First-principles data

RhPd2PtSn2 (Pmc21) by r2SCAN => reflectance at a wavelength of 450 nm 49 %, reflectance at a wavelength of 550 nm 54 %, reflectance at a wavelength of 633 nm 59 %, reflectance at a wavelength of 650 nm 59 %